Computed values

r2SCAN predicts that orthorhombic WMoC2 (Pmm2) (+1.6% uniaxial strain along [010]) has a cell length a of 2.826 Å, a b lattice parameter of 2.963 Å, a cell parameter along the c axis of 5.024 Å, a calculated density of 11.99 g/cm³, a mean nearest-neighbor separation of 2.197 Å and a shortest W–neighbor distance in the first coordination shell of 2.188 Å.